{"compound": "ZnFe2Si", "space_group": "P4/mmm", "system": "ε_[001] = +1.5%, uniaxial", "method": "TPSS", "magnetic moment [μ_B/atom]": 0.4}